Formula & Space group & Case & Method & Remark & Result \\
\hline
m-zirconium(IV) oxide & - & germanium dopant on a zirconium site neighboring a titanium dopant on a zirconium site, charge +1, spin 1/2, about C1 symmetry, nucleus: Zr with 7 O at 2.02 to 2.32 Å, 2.23 Å from the atom with the most spin & r²SCAN on HSE06 geometries & a lower, rearranged state exists; the isotropic part is numerically unsure by about 3 MHz; the isotropic part lacks core polarization; in a test radical the isotropic part was over 25% off the all-electron value & ⁹¹Zr Fermi contact term A_iso 6.76 MHz \\
titanium disilicide & Cmcm, No. 63 & N bound to the Si vacancy, the lowest of the inequivalent Si sites, N next to 3 Si and 2 Ti & r²SCAN+rVV10 on rescaled r²SCAN geometries & not checked against measurements & ZPE-uncorrected E_bind(N_i–vacancy) with attraction taken as positive 0.59 eV; energy released when the vacancy captures an interstitial N atom (positive if exothermic, with r²SCAN zero-point correction) 0.60 eV \\
gas-phase reaction between IrH(PF₃)₄ and NH₂ yielding Ir(PF₃)₄ and NH₃ by abstraction & - & - & r²SCAN-D4//ωB97X-D3(BJ) & the same calculation in ωB97M-V missed its lab check on activation energies; strong spin-orbit coupling is left out & activation enthalpy ΔH‡ at 298 K for the doublet pathway from isolated reactants -16.1 kJ mol⁻¹ \\
aluminium trifluoride & - & lattice F atom given an initial recoil energy, α-AlF3 structure, bonded to 2 Al, 176-atom cell at 0 K, kicked along [0.7 0.3 -1 0.95], 28° from pointing at a bonded neighbour, on a line that passes 0.8 Å from the F atom 5.0 Å ahead, one trajectory after a recoil of 42.8 eV & PBEsol on r²SCAN geometries & not checked against measurements & highest potential energy of any trajectory frame, referenced to the ideal crystal 26.22 eV \\
H-passivated Si(001)-2×1 & - & reaction GeH3SiH3(g) + H* → SiH3* + GeH4(g) (exchange with a surface group; the molecule's Si atom gives one of its own H atoms to the leaving group, and takes the surface's) at a surface Si atom, 2.36 nm² cell & r²SCAN+rVV10 & - & Si–Si separation in the transition state (bond formed in the reaction) 3.24 angstrom; TS bond length of the new Si-H bond 2.50 angstrom; TS bond length of the new H-Ge bond 1.74 angstrom; TS bond length of the scissile Si-Ge bond 2.81 angstrom; transition-state Si-H bond length, shorter of the two bonds broken 1.50 angstrom; interatomic Si-H distance at the TS for the longer of two bonds that break 1.61 angstrom \\
1H-WS₂ monolayer (free-standing) with two nearest-possible S vacancies on opposite faces, plus one Si atom & - & - & rev-vdW-DF2 on r²SCAN+rVV10 geometries & r2SCAN+rVV10 missed the one such barrier measured; bonds of the sheet break open; partly strain, at r2SCAN+rVV10's lattice constant & barrier to cross the sheet from the site where it first adsorbs 2.92 eV; energy at the translocation transition state referenced to the gas-phase atom -0.80 eV; penetration TS energy referenced to an adatom on the defect-free sheet 0.56 eV \\
Al₃Ru₂ & I4/mmm, No. 139 & vacancy-assisted rhodium migration, starting from Rh on Al's site and a vacancy of Al, whose lowest pair has Rh moved to Ru's site & r2SCAN & not checked against measurements; the host rearranges differently round the pair and the lone vacancy & solute–vacancy binding energy (positive = attractive) 0.79 eV \\
(Ca, Ti) co-doped layered hexagonal AlN with 8.33% Ca and 8.33% Ti on the cation sites, layers held flat & - & clamped to the wurtzite phase's (0001) plane at +1% biaxial strain, one quasi-random Al40Ca4Ti4N48 cell & PBEsol & not checked against measurements & lattice parameter a 3.219 angstrom; cell parameter c 4.413 angstrom \\